| compound | symmetry | theory | result |
|---|---|---|---|
| NaAu | Pm-3m | DFT (r2SCAN) | photon-energy span of the optically clear window above the lowest-lying plasmon mode 0.27 eV; bandwidth of hyperbolic dispersion 0.00 eV; C* (CIE L*C*h) 7; L* colour parameter 82; red–green coordinate a* 0.00; CIE 1976 colour parameter b* -7 |
| CaNiAs | P-6m2 | DFT (r2SCAN) | photon-energy span of the optically clear window above the lowest-lying plasmon mode 0.00 eV; bandwidth of hyperbolic dispersion 0.58 eV; C* (CIE L*C*h) 8; L* colour parameter 71; red–green coordinate a* 8; CIE 1976 colour parameter b* 1 |
| Ca1 N2 Ta1 | P6₃/mmc | DFT (r2SCAN) | photon-energy span of the optically clear window above the lowest-lying plasmon mode 0.17 eV; bandwidth of hyperbolic dispersion 0.22 eV; L* colour parameter 57; red–green coordinate a* -4; CIE 1976 colour parameter b* -11; lowest principal plasma energy 2.03 eV |
| Ca1 S3 Y2 | P3̄m1 | DFT (r2SCAN) | photon-energy span of the optically clear window above the lowest-lying plasmon mode 1.24 eV; bandwidth of hyperbolic dispersion 0.69 eV; C* (CIE L*C*h) 51; L* colour parameter 81; red–green coordinate a* -1; CIE 1976 colour parameter b* 51 |
| Cu2 Na1 S2 | R3̄m | r2SCAN+rVV10 | photon-energy span of the optically clear window above the lowest-lying plasmon mode 0.94 eV; bandwidth of hyperbolic dispersion 1.61 eV; C* (CIE L*C*h) 45; L* colour parameter 47; red–green coordinate a* 44; CIE 1976 colour parameter b* 7 |
| I3 Rb1 Y1 | P6₃/mmc | r2SCAN+rVV10 | photon-energy span of the optically clear window above the lowest-lying plasmon mode 2.91 eV; bandwidth of hyperbolic dispersion 0.82 eV; C* (CIE L*C*h) 5; L* colour parameter 35; red–green coordinate a* 1; CIE 1976 colour parameter b* -5 |